Crystal  Space group  Case  Method  Remark  Result
polar orthorhombic HfO2  Pca21  fluorine–titanium defect pair (F_O–Ti_Hf), charge +2, spin 1/2, on the O site with 3 Hf at a mean 2.10 Å, about C1 symmetry, nucleus: Ti with 6 O at 1.88 to 2.10 Å and 1 F at 2.47 Å, part of the defect, 2.1 Å from the atom with the most spin  hybrid DFT (HSE06)  transition-metal guests' couplings missed their lab check; much of the isotropic part may be the PAW potential's error; the electron may be partly the host's own; the orbital term is left out, and may be large  A_iso(⁴⁷Ti) 4.53 MHz
zinc-blende ZnS(110) at 1 ML H2S (one per top Zn), a third of it split into SH and H  -  surface S atom (bonded to H and Zn, and to Hf of the adsorbate; accepting an H bond from S, donating an H bond to S; level with the adsorbate-free surface's top heavy atom) beside reacted HfCl4 (turned into Cl4H2HfS (with H2S from the slab, on S and Zn)), surface coverage 0.82 nm⁻²  HSE06 ΔSCF on r2SCAN+rVV10 geometries  its lab check passed, but had no case like this; the surface is metastable, as it has a lower form; other products may be lower  S 2p3/2 binding energy (referenced to the vacuum level of the adsorbate-free surface, calibrated to one measured line) 167.16 eV; S 2p3/2 BE shift from the substrate signal 0.80 eV